First-principles data

| Compound | Symmetry | Method | Excess enthalpy over a mechanical mixture of Pnnm FeTe2 and Pnnm FeSe2 [meV/atom] |
|---|---|---|---|
| FeTeSe | Pmn2_1 | DFT (LDA) | 34.60 |